[r2SCAN on HSE06 geometries] ordered Hf0.5Zr0.5O2 (space group Pc), pair made of Mg substituting for Hf and Sr substituting for Hf, polar orthorhombic phase, Hf and Zr in alternate (001) planes, charge -1, spin 1/2, about C1 symmetry, nucleus: Sr with 7 O at 2.32 to 2.49 Å, part of the defect, 3.2 Å from the atom with the most spin (remark: this charge is never the stable one; the sign means little, as η is near 1): nuclear quadrupole coupling constant of ⁸⁷Sr = -60.7 MHz
[HSE06] diamond cubic silicon, pair made of Pt on a lattice site and S on a lattice site, charge 0, spin 1, about C3v symmetry, nucleus: S with 3 Si at 2.32 Å and 1 Pt at 2.42 Å, part of the defect, 2.42 Å from the atom with the most spin (remark: the ground state is unsure; sensitive to the k-mesh; rough, as it's sensitive to the k-mesh; the isotropic part lacks core polarization): isotropic ³³S hyperfine constant = -5.38 MHz, b(³³S) [A∥ = a + 2b] = -0.69 MHz
[HSE06 ΔSCF on r2SCAN geometries] a-InGaZnO (In:Ga:Zn = 4:1:1), In atom (with a share of the trapped electrons; neighbours O at 2.10, 2.12, 2.21 and 2.25 Å; H at 2.35 Å; nearest metal In at 2.99 Å; 1.93 Å from the defect) at an O vacancy with one H 2.5 Å away (charge -1; as H on metal; the missing O was bonded to 4 In; the metals nearest to the vacant site are In at 1.9 Å, In at 2.0 Å, In at 2.0 Å, In at 2.4 Å and In at 3.7 Å) (remark: not checked against measurements; a learned potential made the glass; the structure isn't a minimum in HSE06; it may ionize in a larger cell; metals trap two of the electrons, and in HSE06 such forms are almost never as stable as charge +1; includes a lasting rearrangement of the glass; without the cell's charged background, about 0.2 eV higher per unit of positive charge): ΔBE(In 3d) relative to the In mean in the defect-free film = -0.11 eV
[rev-vdW-DF2] Ti(CH3NCH2)(N(CH3)2)Cl2 adsorbed on Si-terminated C49-TiSi2(021) (axes a < c < b): net Bader charge of the adsorbate = -1.34 e, adsorption-induced work function change at a coverage of one adsorbate per 1.36 nm² = -0.52 eV, ω_max of the adsorbate (harmonic) = 3015 1/cm
[r2SCAN+rVV10] otherwise adsorbate-free InP(110) surface, reaction CH3* + H* → CH4(g) (recombinative desorption) at two bonded surface atoms (In-CH3 and P-H), periodic surface cell, 1.47 nm²: Bader charge on the reacting P atom in the transition state = -0.78 e, Bader charge on the reacting In atom in the transition state = 1.02 e, Bader charge on the reacting H atom in the transition state = 0.07 e, Bader charge on the reacting C atom in the transition state = -0.39 e
[r2SCAN] interstitial H near the interface of nitrided SiO2 on the polar faces of 4H-SiC, 0.3 Å into the amorphous SiO2 from interface 2, the C face, (000-1), of 4H-SiC against nitrided SiO2, bonded to 1 N at charge +1, bonded to 1 C at charge -1 (remark: one site in one model; shallow levels aren't counted; includes a wider rearrangement of the stack; its rebonding leaves an atom further out short of a bond): equilibrium charge state for EF = E_VBM of 4H-SiC = 1 e, lowest-formation-energy charge state at the 4H-SiC conduction band minimum = -1 e
[ωB97M(2) with measured sublimation enthalpies] reaction MoCp2Cl2(g) + 1/2 Si2H6(g) → Mo(s) + 2 CpH(g) + SiCl2(g) + 1/2 H2(g) (remark: the same calculation in ωB97M-V missed its lab check): enthalpy of reaction at 298 K = 1.07 eV
[r2SCAN+rVV10] otherwise H-covered Si(001)-2×1, with its top layer of Ge, reaction SnH2* → Sn* + H2(g) (elimination from an adsorbed fragment; the group's H leaves with one of its own H atoms) bridging the two atoms of one dimer (Ge and Ge), slab area 2.36 nm² per cell: zero-point correction to ΔE_rxn to the separated products = -0.08 eV
[r2SCAN on HSE06 geometries] 3C-SiC (space group F-43m), B on C's site next to B on C's site, 3C polytype, charge +1, spin 1/2, about Cs symmetry, nucleus: Si with 3 C at 1.88 to 1.89 Å and 1 B at 1.94 Å, 1.94 Å from the atom with the most spin, mean of 2 alike (remark: probably depends on the cell's size; the isotropic part lacks core polarization): Fermi-contact hyperfine coupling a for silicon-29 = 9.17 MHz, anisotropic ²⁹Si hyperfine constant b (A∥ = a + 2b) = -0.38 MHz
[r2SCAN] O vacancy with 2 added H atoms near the amorphous ZrO2/amorphous SiO2 interface, 1.2 Å into the a-ZrO2 from interface 1 (remark: one site in one model; the defect moves or rebonds away from this site; a lower structure may be missing; the passivant doesn't stay bonded at the defect; a nearby site is lower; a lower state of another sort isn't counted; not checked against measurements): binding energy of 2 H relative to free atoms (positive = bound), with the Fermi level at the valence band maximum of amorphous ZrO2 = 8.32 eV, EB (positive = exothermic binding) from 2 atomic H, midgap EF in a-ZrO2 = 4.32 eV
[RPBE//rev-vdW-DF2] SiH3CH3* ⟶ CH3* + SiH3* on Co/Si-terminated CoSi(100) with an iPr-amd areal density of 1.3 per nm², 1.56 nm² cell, iPr-amd: N,N'-diisopropylacetamidinate (remark: not checked against measurements; it may split as it lands): reaction energy for separately adsorbed reactants and products = -0.06 eV
[r2SCAN on HSE06 geometries] rutile tin dioxide (space group P42/mnm), Ag substituting for Sn, charge 0, spin 1/2, about C2h symmetry, nucleus: Sn with 6 O at 2.02 to 2.07 Å, 3.21 Å from the atom with the most spin, mean of 2 alike (remark: the isotropic part lacks core polarization): a_iso(¹¹⁹Sn) = 161 MHz, ¹¹⁹Sn dipolar hyperfine coupling T (A∥ = a_iso + 2T) = -3.70 MHz
[binary-encounter-Bethe (BEB) theory on G0W0 levels//ωB97X-D3(BJ)] gaseous RuOCl4, name: tetrachlorooxoruthenium (remark: not checked against measurements): peak electron-impact TICS = 19.7 Å², E(σ_max) for electron-impact ionization = 74 eV
[TASK] F_N near the Si3N4/GaN polar-face interfaces, 3.2 Å inside GaN from interface 1, Si3N4/GaN on the (0001) Ga face (remark: one site in one model; the same calculation in HSE06 missed its lab check): (+2/0) charge transition level above the VBM of GaN = 2.24 eV
[r2SCAN on r2SCAN+rVV10 geometries] clean (110)-oriented RuAl surface, C atom (bonded to H, 2 C and Ni, and to Ru of the surface; one of 2 alike) of intact adsorbed NiCp2, adsorbed at an areal density of 1.00/nm² (remark: partly dissociated, with a bond stretched by over 18%): range of initial-state C 1s core-level shifts among like atoms (max − min) = 0.06 eV
[B3LYP-D4/C-PCM] intermediate in the aqueous cleavage of the Si-O bond of SiF-O at a bridgehead of the cage Si(OSiH2O)3SiH (a cluster model of SiO2) by HF2⁻, 3 further explicit waters, etchant at 1 mol/L, associative path; at this point: adduct: length of the Si–O bond to the leaving group = 1.762 Å
[HSE06] C_O with added H near the a-Al2O3/a-InGaZn4O7 interface, 6.6 Å into the a-InGaZn4O7 from interface 1 (remark: one site in one model; one charge is only metastable; the glass itself may hold the carrier; the passivant doesn't stay bonded at the defect; includes a wider rearrangement of the stack; an unsure charge correction; its depth differs with its charge; this method missed its lab check): +5/+4 CTL referenced to the VBM of amorphous InGaZn4O7 = 3.37 eV
[r2SCAN+rVV10] Cl/O/W(110) (10.6 Cl nm⁻² adsorbed after ½ ML O in threefold hollows with 2×1 order), reaction Cl(g) → Cl(surface), 1.13 nm^2 surface supercell (remark: this method missed its lab check; a rebuilt layer, which a real surface needn't reach): mean ΔE_rxn from zero up to this coverage = -3.07 eV
[rev-vdW-DF2] Al(CH3)3* on Al-terminated Al3Ti(110) precovered by CH3CH(CH3)O* at 3.6 nm⁻², cell cross-section 1.4 nm^2 (remark: this method missed its lab check on clean surfaces; an adsorbed state may be short-lived; it binds differently on the clean surface): ΔΔE_ads vs. clean surface (positive = weaker binding) = 0.55 eV
[LAK ΔSCF on r2SCAN geometries] amorphous ternary oxide containing gallium and zinc in a mole ratio of 2 to 1, O atom (of a hydroxyl; neighbours Ga at 1.87 Å (which has 4 O), Ga at 2.03 Å (5 O); H at 0.971 Å; 0.97 Å from the defect) at interstitial H (charge -1; as a hydroxyl; nearest metals Ga at 2.4 Å, Ga at 2.6 Å, Ga at 2.8 Å, Ga at 2.9 Å and Ga at 3.1 Å) (remark: a learned potential made the glass; metals trap two of the electrons; without the cell's charged background, about 0.2 eV higher per unit of positive charge): ΔBE(O 1s) relative to the O mean in the defect-free film = 1.75 eV
[PBEsol] Ta (tantalum) (space group Im-3m), Cr replacing Ta at a ⟨100⟩ dislocation of edge character, ⟨100⟩(011) slip system, dislocation line along ⟨011⟩, one defect every 9.3 Å along the dislocation: nearest-neighbor distance of Cr at the dislocation core = 2.52 Å, Loewdin partial charge of the chromium atom at the dislocation core = 0.30 e, core-centre distance of the minimum-energy site = 1.3 Å, ΔV/V (Voronoi) of its most favorable site in the clean core = -9.6 %
[RPBE on r2SCAN geometries] Al (aluminum) (space group Fm-3m), vacancy-assisted Be migration, on the Al sublattice, in a pair with one Al vacancy (remark: not checked against measurements): barrier to long-range 3D migration = 0.47 eV, highest saddle-point energy for solute jumps, relative to the most stable solute–vacancy pair = 0.47 eV, solute–vacancy binding enthalpy at 0 K (positive when the pair is bound) = -0.03 eV
[DD-r2SCAN] wurtzite gallium nitride, pair made of Si substituting for Ga and interstitial N, global-minimum configuration found for each charge state (remark: the pair may not be bound; not checked against measurements): lowest eigenvalue of the elastic dipole tensor in charge state +2, with the Fermi level at the VBM (positive for lattice expansion) = 7.7 eV, intermediate principal value of the elastic dipole tensor (positive = expansive) for charge state +2, Fermi level at the VBM = 9.6 eV, P1 in the +2 charge state for EF = Ev (elastic dipole principal values ordered P1 ≥ P2 ≥ P3, positive for dilatation of the crystal) = 17.5 eV
[r2SCAN] ZnO (space group P63mc), wurtzite structure, under a constant hydrostatic pressure of 4 GPa, in shear on (0001) along [1-100], other stresses relaxed, stress and strain counted from the hydrostatic state: strain enthalpy at 21% shear strain = 51.6 meV per atom, strain enthalpy at 24.5% shear strain = 68.2 meV per atom, strain enthalpy at 28% shear strain = 86.1 meV per atom, strain enthalpy at 31.5% shear strain = 104.4 meV per atom, strain enthalpy at 35% shear strain = 122.4 meV per atom
[PBE0-D3(BJ)//ωB97X-D3(BJ)] gas-phase ion-pair formation e⁻ + Ti(SiMe3)(OMe)3 → Ti(SiMe3)(OMe)2⁺ (rearranged) + OCH3⁻ + e⁻ (remark: not checked against measurements): reaction threshold energy from thermochemistry at 0 K = 8.81 eV
[r2SCAN-D4//ωB97X-D3(BJ)] the gas-phase oxidative addition MoBr4 + CH3OH → MoH(CH3O)Br4 (remark: the same calculation in ωB97M-V missed its lab check on transition metals' reaction enthalpies): ΔH_rxn at 298 K = 69.6 kJ mol⁻¹
[HSE06-D3(BJ) on r2SCAN+rVV10 geometries] one Ar atom on free-standing monolayer 1H-WS2 with a vacancy of one W and three of its S neighbours (cut from the upper face) (remark: r2SCAN+rVV10 missed its lab check on the few such cases measured; the defect has reconstructed, with an atom moved to another site; partly strain, at r2SCAN+rVV10's lattice constant): permeation transition-state energy relative to the gas phase = 4.08 eV, translocation barrier from the upper-side physisorption well = 4.28 eV, energy barrier from the in-pore well to the highest point of the permeation path = 4.27 eV
[DD-PBE0 on HSE06 geometries] MgO (space group Fm-3m), Ga on Mg's site next to Ga on Mg's site, charge +1, spin 1/2, about C2v symmetry, nucleus: Ga with 6 O at 2.07 to 2.27 Å, part of the defect and with the most spin (remark: this charge is never the stable one): ⁶⁹Ga nuclear quadrupole coupling eQV_zz/h = -1.85 MHz, N↑ − N↓ in the atom's Voronoi cell = 0.391 electrons
[PBEsol on r2SCAN+rVV10 geometries] vacuum-separated HfO2 (-111) slab containing 6 cation layers and constructed from the monoclinic structure (space group P21/c), unpassivated, 44 Å² cell containing 2 Y_Hf and 1 oxygen vacancy, dopants in the second cation layer from the surface (remark: not checked against measurements; includes a move of the O vacancy to the surface): solution energy relative to bixbyite Y2O3 and monoclinic HfO2 = 0.263 eV per Y, doping-induced change in the vacuum level difference (dopant-side surface minus opposite surface) = -0.78 eV
[r2SCAN+rVV10//rev-vdW-DF2] the reaction Al(CH3)3* → Al(CH3)2* + CH3* on Al-terminated γ-TiAl(110) precovered with 8.8 Cl per nm², 1.37 nm² cell (remark: the same calculation in rev-vdW-DF2 missed its lab check on clean surfaces' barriers; the surface itself rearranges; the layer rearranges into a lower form than its reference; the layer has a lower arrangement that the search missed; counts from the reactant's rearranged layer; the search may have missed a lower arrangement of the layer; may include a further rebuilding of the surface; the layer is metastable; the slab's lower magnetic state isn't used): ETS − E(separately adsorbed products) = 1.22 eV
[rev-vdW-DF2] adsorbed Si on the (111) surface of ferromagnetic Ni, Si coverage 2.1 atoms/nm², lowest-energy site (remark: this method missed its lab check on pure metals): adsorption energy of Si from solid Si, negative for exothermic adsorption = -0.61 eV
[r2SCAN molecular dynamics] initially bare TiN(111), ending in Ti, then modified (N replaced by 3 Cl: 1.1 per nm²), recoil ejection of Cl from the surface, one trajectory with 5.44 eV imparted along the outward normal to the topmost atom, Cl, held to the surface by 3 Cl-Ti bonds, 0.93 nm² surface cell at 0 K: maximum force opposing ejection of the Cl atom = 2.37 eV/Å, height of the Cl atom above its initial position when the force peaks = 0.78 Å, ejection angle from the surface normal as the Cl clears the surface = 5 deg, tangential kinetic energy of the chlorine atom as it breaks free of the surface = 0.01 eV, substrate kinetic energy as the chlorine atom escapes from the surface = 0.09 eV, displacement of the most displaced slab atom as the chlorine atom clears the surface = 0.13 Å